Simulation summary

r²SCAN+rVV10 run on hydrogenated amorphous carbon (a-C:H, 36 at.% H, C96H54 cell), reaction C=C + HCl → C(Cl)-CH of one molecule with one C=C bond, at one 1.34 Å bond picked for a low transition state, with the attacked C bonded to 3 C, and the double bond's other C to 1 H and 2 C at angles of 110° and 126° to the bond (remark: the glass is a bond-switching model) finished: ZPE correction to the energy of the reactant complex (relative to the isolated molecule and pristine glass) = 0.05 eV, ZPE correction to ΔE_rxn (relative to the separated gas molecule and glass) = 0.17 eV
r²SCAN on HSE06 geometries run on β-Ga2O3 [C2/m, monoclinic], Fe_Ga–Al_Ga complex, charge +1, spin 2, on the Ga site with 6 O at a mean 2.00 Å and the Ga site with 6 O at a mean 2.00 Å, about C1 symmetry, nucleus: Ga with 4 O at 1.82 to 1.90 Å, 3.29 Å from the atom with the most spin (remark: the ground state is unsure; the isotropic part lacks core polarization; in a test radical the isotropic part was over 25% off the all-electron value) finished: ⁶⁹Ga isotropic hyperfine coupling = 7.61 MHz, dipolar hyperfine coupling T(⁶⁹Ga) (A∥ = A_iso + 2T) = 0.96 MHz
rev-vdW-DF2//r²SCAN+rVV10 run on siloxane-terminated α-quartz SiO2(0001), bare, etch step (*O)3SiF + H2O(g) → (*O)2SiF(OH) + *OH (H2O breaking the Si-O back bond; once the site has reacted with 1 HF), computational cell spanning 1.44 nm² in the surface plane (remark: not checked against measurements) finished: reactant adsorption energy (negative if bound) = -0.26 eV, ΔE_rxn from isolated reactants to product = 0.08 eV, ΔE_r for the best of the sites examined (separated reactants to product) = -0.01 eV
r²SCAN+rVV10 run on bare Rh(111), band of the C-H stretch of CH2 bonded to C and two Rh (mixed with the C-H stretch of CH3 bonded to C; the higher in wavenumber of 2 such; one mode per cell) at the reacting site before the step Et* + H* → C2H6 (earlier: C2H6 dissociates at a bond to H), 1.0 nm² cell (remark: such values missed their lab check in r2SCAN+rVV10) finished: harmonic frequency = 3012 cm^-1, anharmonic wavenumber ν̃_anh (Morse approximation) = 2878 cm^-1, ω_harm (D in place of H) = 2210 cm^-1
HSE06 run on monoclinic ZrO2, Mg_Zr–C_O complex, charge 0, spin 1, on the O site with 3 Zr at a mean 2.09 Å, about C1 symmetry, nucleus: Zr with 6 O at 2.04 to 2.32 Å and 1 C at 2.52 Å, 2.52 Å from the atom with the most spin (remark: the sign means little, as η is near 1) finished: quadrupolar coupling constant of ⁹¹Zr = -45.1 MHz, nuclear quadrupole coupling asymmetry η = 0.98
r2SCAN run on amorphous In-Ga-Zn oxide (In:Ga:Zn = 1:2:1), O atom (bonded to 1 In and 2 Ga; 2.74 Å from the defect) at an O vacancy holding one H (charge -1; as H on metal; the missing O was bonded to 1 In, 1 Ga and 1 Zn; nearest metals Ga at 1.8 Å, Zn at 2.1 Å, In at 2.6 Å, Zn at 3.0 Å and Ga at 3.2 Å) (remark: not checked against measurements; a learned potential made the glass; it may ionize in a larger cell; metals trap two of the electrons, and in HSE06 such forms are almost never as stable as charge +1; without the cell's charged background, about 0.2 eV higher per unit of positive charge; with the core hole its sign may differ) finished: O 1s binding energy shift in the initial-state approximation, relative to the O mean in the pristine film = 0.12 eV, O 1s binding energy shift in the initial-state approximation, relative to the same atom without the defect = -0.10 eV
transition-state theory on r²SCAN on r²SCAN+rVV10 geometries run on amorphous HfAl2O5, one N2 molecule (remark: not checked against measurements; a learned potential made the glass; for the intact gas, which may also react with the glass; uncertain by an order of magnitude or more; a real film may be far more permeable; in some cells the gas is partly an ion, which semilocal DFT favours, or one of the path's saddles is unconfirmed, so the barrier may be too low, or a lower path may be missing, or the gas reacts beyond the saddle) finished: log10 permeability in mol/(m s Pa) at 25 °C (dilute-gas limit, median of 5 cells) = -101.1, log10 permeability in mol/(m s Pa) at 200 °C (dilute-gas limit, median of 5 cells) = -69.7, log10 permeability in mol/(m s Pa) at 400 °C (dilute-gas limit, median of 5 cells) = -53.7
rev-vdW-DF2 run on Rh(CO)_ad on the RhAl(110) facet terminated by both Al and Rh in the presence of 11.9 preadsorbed aluminum atoms per nm², 1.01 nm² of surface per periodic cell (remark: this method missed its lab check on clean surfaces) finished: formation energy taking Rh(s), CH4(g), H2O(g) and H2(g) as the reference states = -0.30 eV, adsorption energy difference from the bare surface (positive if weaker) = -2.04 eV
r²SCAN+rVV10 run on Li+Y co-substituted ZnO in the zinc blende structure (cation site fractions: Li 4.17%, Y 4.17%), zero pressure, one Zn44Li2Y2O48 SQS finished: mean Bader charge on Zn atoms = 1.27 e, mean Bader charge on Y atoms = 2.13 e, mean Bader charge on Li atoms = 0.89 e, mean Bader charge on O atoms = -1.29 e
r²SCAN on HSE06 geometries run on hexagonal La2O3 [P-3m1], F on O's site next to a vacancy of O, charge -3, spin 1, on the O site with 6 La at a mean 2.73 Å and the O site with 4 La at a mean 2.39 Å, about C1 symmetry, nucleus: O with 4 La at 2.36 to 2.45 Å, 5.97 Å from the atom with the most spin (remark: the ground state is unsure; the sign means little, as η is near 1) finished: ¹⁷O C_Q = 0.38 MHz
LAK on r²SCAN geometries run on amorphous Ga-Zn mixed oxide with a molar Ga-to-Zn ratio of 1:1, Ga atom (bonded to 4 O; 3.67 Å from the defect) at an O vacancy (charge 0; the missing O was bonded to 1 Ga and 2 Zn; nearest metals Ga at 1.4 Å, Zn at 1.5 Å, Zn at 1.8 Å, Ga at 3.3 Å and Ga at 3.4 Å) (remark: such values missed their lab check; a learned potential made the glass) finished: ⁷¹Ga quadrupole coupling constant (C_Q) = -12.7 MHz
PBEsol on HSE06 geometries run on wurtzite GaN, Si_Ga–Fe_Ga complex, charge +1, spin 5/2, about C1 symmetry, nucleus: Si with 4 N at 1.77 to 1.79 Å, part of the defect, 3.18 Å from the atom with the most spin (remark: the isotropic part lacks core polarization) finished: ²⁹Si isotropic hyperfine coupling constant = -2.91 MHz, axial component b of the ²⁹Si hyperfine tensor (A∥ = a + 2b) = -0.46 MHz
r2SCAN run on amorphous In-Ga-Zn-O (In:Ga:Zn = 2:3:1), In atom (neighbours O at 2.06, 2.13, 2.13 and 2.18 Å; nearest metal Ga at 3.11 Å; 2.47 Å from the defect) at an O vacancy holding one H (charge 0; as H on metal; the missing O was bonded to 2 In and 2 Ga; nearest metals Ga at 2.0 Å, Ga at 2.0 Å, In at 2.5 Å, In at 2.5 Å and In at 3.5 Å) (remark: not checked against measurements; a learned potential made the glass; this method's Ga and In couplings were 30 to 70% too small in two measured radicals; the isotropic part lacks core polarization; this form is never the stable one in HSE06) finished: ¹¹⁵In isotropic hyperfine coupling constant = 163 MHz, A_min(¹¹⁵In) (hyperfine principal value of smallest magnitude) = 144 MHz, ¹¹⁵In HFCC (intermediate-magnitude principal component) = 147 MHz, principal ¹¹⁵In hyperfine coupling constant of greatest magnitude = 197 MHz
PBEsol on HSE06 geometries run on m-HfO2, Cu_i–N_O complex, charge -1, spin 1/2, on the O site with 4 Hf at a mean 2.20 Å, about C1 symmetry, nucleus: Cu with 3 O at 1.97 to 2.24 Å, 1 N at 2.11 Å and 6 Hf at 2.63 to 2.82 Å, part of the defect and with the most spin (remark: this charge is never the stable one) finished: Voronoi atomic spin population ρ = 0.252 electrons
r²SCAN+rVV10 run on polar Pca2₁ phase of ZrO2 with 6.25 cat.% Ca and compensating vacancies on 3.12% of O sites, Zr30Ca2O62 SQS supercell, one configuration, matched to the polar phase's (001) plane at -2% biaxial strain, own lowest-energy orientation (remark: not checked against measurements; the monoclinic phase is strongly distorted) finished: energy difference with respect to the film in the monoclinic phase = -21.3 meV per formula unit
r2SCAN run on amorphous In-Zn oxide (In:Zn = 1:1), In atom (with a share of the trapped electrons; neighbours O at 2.13, 2.17, 2.19 and 2.45 Å; nearest metal Zn at 2.73 Å; 1.84 Å from the defect) at an O vacancy (charge 0; the missing O was bonded to 2 In and 2 Zn; nearest metals Zn at 1.7 Å, In at 1.8 Å, In at 2.1 Å, Zn at 2.3 Å and Zn at 3.0 Å) (remark: a learned potential made the glass) finished: gain ΔN_s in sphere-integrated s-state occupation, referenced to the same atom in the defect-free system = 0.11
DD-RSH-CAM run on Al7BN8 [Cm, monoclinic], point defect K_Al, ordered alloy, Wyckoff position 4b, coordinated by 4 N at an average distance of 1.90 Å (remark: a lower state may be missing) finished: (1-/2-) CTL above the VBM = 2.64 eV, (1-/2-) CTL below the CBM = 3.26 eV
HSE06 run on alpha-Al2O3 [R-3c], Y on Al's site next to Zn on Al's site, in its lowest form at each charge (remark: the supercell may bias an open shell's anisotropy; not checked against measurements) finished: CTL (+1/0) referenced to the valence band edge, cell volume changed hydrostatically by -1.5% = 0.639 eV, CTL (+1/0) referenced to the valence band edge, cell volume changed hydrostatically by +1.5% = 0.713 eV, thermodynamic transition level ε(+1/0) relative to the valence band maximum under -2% biaxial strain in the (001) plane = 0.530 eV, thermodynamic transition level ε(+1/0) relative to the valence band maximum under +2% biaxial strain in the (001) plane = 0.625 eV, CTL (+1/0) from the valence band edge at -1% strain, [100] uniaxial loading, most favourable orientation = 0.652 eV, CTL (+1/0) from the valence band edge at +1% strain, [100] uniaxial loading, most favourable orientation = 0.666 eV
optB88-vdW//rev-vdW-DF2 run on reaction Al(CH3CH(CH2)CH3)2(EtCp)* → Al(CH3CH(CH2)CH3)2* + (EtCp)* on Al/Ir-terminated IrAl(110) (remark: the same calculation in rev-vdW-DF2 missed its lab check; an adsorbate's ring lies on the surface, and has nearly left its metal; no saddle was found on the path) finished: energy barrier of the proposed pathway from the adsorbed reactant = 0.34 eV
RPBE run on the Σ7 (0001) twist grain boundary in hcp Ti (remark: not checked against measurements) finished: work of separation of the interface = 3.24 J/m²
r2SCAN run on amorphous In-Ga-Zn-O (In:Ga:Zn = 5:1:6), O atom (bonded to 2 In, 1 Ga and 1 Zn; 3.04 Å from the defect) at interstitial H (charge -1; as a hydroxyl; nearest metals Zn at 2.5 Å, Zn at 2.6 Å, Ga at 2.6 Å, Zn at 2.7 Å and Zn at 3.0 Å) (remark: such values missed their lab check; a learned potential made the glass; it may ionize in a larger cell; metals trap two of the electrons, and in HSE06 such forms are almost never as stable as charge +1; includes a lasting rearrangement of the glass) finished: C_Q(¹⁷O) = 2.62 MHz, asymmetry parameter of the nuclear quadrupole interaction = 0.53
RPBE//rev-vdW-DF2 run on reaction W((CH3)3CN)2(N(CH3)2)2(g) + 6 O2(g) → W(s) + 12 CO(g) + 15 H2(g) + 2 N2(g) (remark: this method missed its lab check, putting depositions too far uphill) finished: reaction energy without zero-point or thermal corrections = -5.10 eV, ΔG at 200 °C with each gas at 1 bar = -23.12 eV, ΔG at 300 °C with each gas at 1 bar = -26.12 eV, ΔG at 400 °C with each gas at 1 bar = -29.14 eV
r²SCAN+rVV10 run on one Sc atom on suspended single-layer 1H-WSe2 with one O substituting for Se on the upper side, relaxed adsorption configuration, approached from below finished: net Bader charge of Sc = 0.91 e, Hirshfeld magnetic moment of Sc = 1.66 Bohr magnetons, N↑ − N↓ = 3 Bohr magnetons, minimum Sc–Se separation = 2.67 Å, minimum Sc–W separation = 3.52 Å
RPBE//rev-vdW-DF2 run on CH2CHCH* → CHCHCH* + H* step on the (001) face of Al/Cu-terminated η2-CuAl, indexed with b < c < a (remark: not checked against measurements) finished: energy change of the surface reaction, each species adsorbed on its own = 0.42 eV
HSE06 run on O_i near the o-Hf0.5Zr0.5O2(100)/a-SiO2 interface, 1.3 Å into amorphous SiO2 from interface 1, bonded to 1 O + 1 Si at charge 0 and to 1 Hf + 1 Si at charge -2 (remark: one site in one model; this method missed its lab check) finished: ε(0/-2) − E_VBM (orthorhombic Hf0.5Zr0.5O2) = 2.19 eV, E_C − ε(0/-2) for orthorhombic Hf0.5Zr0.5O2 = 3.38 eV, 0/-2 CTL referenced to the VBM of amorphous SiO2 = 2.72 eV, (0/-2) charge transition level below the CBM of amorphous SiO2 = 4.75 eV
HSE06 on r²SCAN geometries run on amorphous In-Ga-Zn-O (In:Ga:Zn = 1:4:1), In atom (bonded to 6 O at 2.12 to 2.34 Å), no defects, quench #6 (remark: such values missed their lab check, which had only other elements; a learned potential made the glass; the sign means little, as η is near 1) finished: ¹¹⁵In NMR quadrupolar coupling parameter C_Q = 115 MHz
HSE06 run on N_O point defect close to the interface of amorphous Al2O3 on amorphous In3GaZn2O8, 6.9 Å deep in the a-In3GaZn2O8 layer measured from interface 1, bonded to 1 Ga, 1 In and 2 Zn (remark: one site in one model; a metastable level; the glass itself may hold the carrier; includes a wider rearrangement of the stack; not converged with the cell's size; its depth differs with its charge; this method missed its lab check) finished: +5/+4 CTL referenced to the VBM of amorphous In3GaZn2O8 = 1.64 eV, (+5/+4) charge transition level below the CBM of amorphous In3GaZn2O8 = 0.63 eV, +5/+4 CTL referenced to the VBM of amorphous Al2O3 = 1.51 eV, (+5/+4) charge transition level below the CBM of amorphous Al2O3 = 3.92 eV, +4/+3 CTL referenced to the VBM of amorphous In3GaZn2O8 = 1.59 eV, (+4/+3) charge transition level below the CBM of amorphous In3GaZn2O8 = 0.67 eV
HSE06 ΔSCF on r²SCAN geometries run on rutile GeO2 [P42/mnm], Au on Ge's site, charge +1, atom: Ge with 6 O at 1.85 to 1.90 Å, 3.5 Å from the defect (remark: such values missed their lab check) finished: Ge 2p XPS chemical shift relative to the defect-free host = 0.30 eV
LAK on r²SCAN geometries run on amorphous In-Ga-Zn oxide (In:Ga:Zn = 1:1:2), Zn atom (neighbours O at 1.91, 1.98 and 2.05 Å; nearest metal In at 3.00 Å; 2.16 Å from the defect) at an O vacancy with one H 4.7 Å away (charge 0; as H on metal; the missing O was bonded to 1 In and 2 Zn; the metals nearest to the vacant site are In at 1.6 Å, Zn at 2.2 Å, Zn at 2.4 Å, Zn at 3.1 Å and Ga at 3.4 Å) (remark: not checked against measurements; a learned potential made the glass; it may ionize in a larger cell; the isotropic part lacks core polarization; this form is never the stable one in HSE06) finished: ⁶⁷Zn Fermi contact coupling constant = 83.0 MHz, ⁶⁷Zn HFC tensor principal value of least magnitude = 76.0 MHz, zinc-67 principal hyperfine parameter A of intermediate magnitude = 79.0 MHz, largest-magnitude principal value of the ⁶⁷Zn hyperfine tensor = 94.0 MHz
harmonic transition-state theory on r²SCAN+rVV10//rev-vdW-DF2 run on dissociation of adsorbed MoO2Cl2 into MoOCl2* and O* on Si-terminated MoSi2(112) (tetragonal phase) bearing 4.0 N(CH3)2 per nm², 1.24 nm² of surface per periodic cell (remark: the same calculation in rev-vdW-DF2 missed its lab check on clean surfaces' barriers; the surface itself rearranges; it may split as it lands; may be too fast, as any rise to the separated fragments isn't counted) finished: log10 k_fwd (s⁻¹) at 200 °C = 10.3, log10 k_fwd (s⁻¹) at 300 °C = 10.8, log10 k_fwd (s⁻¹) at 400 °C = 11.1
LAK on r²SCAN geometries run on amorphous In-Zn oxide (In:Zn = 1:3), O atom (bonded to 1 In and 3 Zn; 3.48 Å from the defect) at an O vacancy with one H 3.9 Å away (charge -1; as H on metal; the missing O was bonded to 1 In and 3 Zn; the metals nearest to the vacant site are Zn at 1.5 Å, Zn at 1.7 Å, Zn at 1.8 Å, Zn at 2.6 Å and Zn at 2.9 Å) (remark: such values missed their lab check; a learned potential made the glass; metals trap two of the electrons, and in HSE06 such forms are almost never as stable as charge +1; the sign means little, as η is near 1) finished: C_Q(¹⁷O) = -2.15 MHz
r²SCAN+rVV10//rev-vdW-DF2 run on dissociation of adsorbed MoCl4 into adsorbed MoCl3 and Cl on Si-precovered Mo(321) (5.4 Si atoms per nm²), 1.11 nm² of surface per periodic cell (remark: the same calculation in rev-vdW-DF2 missed its lab check on clean surfaces' barriers; it may split as it lands) finished: activation energy from the adsorbed reactant = 0.04 eV